compound; symmetry; system; theory; remark; result
trigonal MoTa2Si2C5; P3m1; Nb_Ta (site 1 of 2), dopant: Nb, 25%; optB88-vdW; -; average DOS within approximately ±0.4 eV of the Fermi level 0.447 states/eV per atom
hexagonal SnCu3; P63/mmc; W_Sn, dopant: W, 16.7%; r²SCAN+SOC; -; average DOS within approximately ±0.4 eV of the Fermi level 0.340 states/eV per atom
AgCu2TiS4; I-42m; Se substituting for S, 1 in 16; r2SCAN meta-GGA; -; average DOS within approximately ±0.4 eV of the Fermi level 0.648 states/eV per atom
hexagonal Al2RhZr6; P-62m; v_Al^×, 27 atoms per supercell; vdW-DF; -; average DOS within approximately ±0.4 eV of the Fermi level 1.127 states/eV per atom
rhombohedral NiHg2TeO6; R-3; Al_Hg, 1 out of 8; DFT (PBEsol); "not the ground state; doubtful: the moment doesn't fit the electron count, so bands are partly filled on this k-mesh"; "average DOS within approximately ±0.4 eV of the Fermi level 0.132 states/eV per atom; DOS spin polarization near EF -85.10 %; total spin moment per cell 7.486 Bohr magnetons; maximum spin magnetic moment on a single atom 1.492 Bohr magnetons"
tetragonal Al2NiO4; I41/amd; Be_Ni, 1 out of 4; DFT (PBEsol); -; "average DOS within approximately ±0.4 eV of the Fermi level 0.321 states/eV per atom; DOS spin polarization near EF -99.96 %; total spin moment per cell 6 Bohr magnetons; maximum spin magnetic moment on a single atom 1.550 Bohr magnetons"
Sc5Sn2Sb; I4/mcm; neutral Sc vacancy (14-fold site), 32-atom cell; r²SCAN+SOC; doubtful: the average over energy may be far from the value at the Fermi level itself, and can even change the other way; average DOS within approximately ±0.4 eV of the Fermi level 0.954 states/eV per atom
monoclinic Zr2Te; C2/m; v_Te^× (site 2 of 2), 36 atoms per supercell; r²SCAN+SOC; -; average DOS within approximately ±0.4 eV of the Fermi level 0.741 states/eV per atom
rhombohedral ZnZr2N; R-3m; Hf_Zr, 1 out of 14; HSE06 hybrid DFT; -; average DOS within approximately ±0.4 eV of the Fermi level 0.346 states/eV per atom
orthorhombic SnAl2Sr3Ge; Imm2; Ge_Al^× (next to 1 Al and 2 Ge), 35 atoms per supercell; HSE06 hybrid DFT; -; average DOS within approximately ±0.4 eV of the Fermi level 0.268 states/eV per atom
monoclinic SnPd6Ba2Sb; C2/m; -; GAM; -; average DOS within approximately ±0.4 eV of the Fermi level 0.454 states/eV per atom
Ti2GaC MAX phase; P63/mmc; -; HSE06 hybrid DFT; -; average DOS within approximately ±0.4 eV of the Fermi level 0.265 states/eV per atom
rhombohedral Ni2Pd3Co2; R3m; Cu_Co (next to 6 Co and 6 Pd), dopant: Cu, 12.5%; TM; -; "average DOS within approximately ±0.4 eV of the Fermi level 1.127 states/eV per atom; DOS spin polarization near EF -64.11 %; total spin moment per cell 21.59 Bohr magnetons; maximum spin magnetic moment on a single atom 1.993 Bohr magnetons"
trigonal PdZrMg; P31m; Nb_Zr, 1 out of 9; r2SCAN meta-GGA; -; average DOS within approximately ±0.4 eV of the Fermi level 0.770 states/eV per atom
Ti4C3Ge MAX phase; -; Hf_Ti (6-fold site), dopant: Hf, 3.12%; r2SCAN meta-GGA; -; average DOS within approximately ±0.4 eV of the Fermi level 0.269 states/eV per atom
La2Zn4Ge2CN; C2/m; -; DFT (PBEsol); -; "average DOS within approximately ±0.4 eV of the Fermi level 0.263 states/eV per atom; LaZn2GeN–LaZn2GeC mixing energy (Cmcm endmembers as reference) -7.112 meV per atom"
cubic Bi2Pd3S2; I213; -; BEEF-vdW; -; average DOS within approximately ±0.4 eV of the Fermi level 0.280 states/eV per atom
tetragonal Cu4SrAs2; P42/mnm; As_i^×, 28 atoms per supercell; MS1; -; average DOS within approximately ±0.4 eV of the Fermi level 0.275 states/eV per atom
monoclinic FeSc2C2; C2/m; Ru_Fe, 1 out of 6; r2SCAN meta-GGA; -; "average DOS within approximately ±0.4 eV of the Fermi level 0.460 states/eV per atom; DOS spin polarization near EF -11.89 %; total spin moment per cell 8.085 Bohr magnetons; maximum spin magnetic moment on a single atom 1.955 Bohr magnetons"
L12 Co3Ti; Pm-3m; Ca_Ti, 1 out of 8; r2SCAN meta-GGA; doubtful; "average DOS within approximately ±0.4 eV of the Fermi level 0.737 states/eV per atom; DOS spin polarization near EF -87.72 %; total spin moment per cell 24.02 Bohr magnetons; maximum spin magnetic moment on a single atom 1.391 Bohr magnetons"
tetragonal Pd12Hf3Mg; P4/mmm; Zn_Pd (site 1 of 5), 1 out of 24; N12; doubtful; average DOS within approximately ±0.4 eV of the Fermi level 0.129 states/eV per atom
monoclinic Au3SrGe; C2/m; Au_Ge^×, 30 atoms per supercell; r2SCAN meta-GGA; -; average DOS within approximately ±0.4 eV of the Fermi level 0.327 states/eV per atom
CoIn8; P31m; Pb substituting for In (next to 9 In), 1 in 24; DFT (PBEsol); -; average DOS within approximately ±0.4 eV of the Fermi level 0.477 states/eV per atom
tetragonal W2VSi6; I4/mmm; Nb_V, 1 out of 4; HSE06 hybrid DFT; -; average DOS within approximately ±0.4 eV of the Fermi level 0.193 states/eV per atom